DFT (PBEsol) predicts that FeAuSb₄ (P2/m, #10) (+1.5% biaxial strain in the (001) plane) has a theoretical energy gap of 0.00 eV.
r2SCAN meta-GGA gives Ti₂IrAl₅ (C2/m, #12) a theoretical energy gap of 0.00 eV.
HSE06 hybrid DFT gives Mg₂ZrPbO₆ (R3, #146) (on the lattice of Mg2ZrSnO6) a theoretical energy gap of 4.12 eV.
r2SCAN meta-GGA predicts that LiLa₂FeO₆ (R3̄, #148) (+1.5% uniaxial strain along [0001]) (remark: not the ground state) has a theoretical energy gap of 1.30 eV.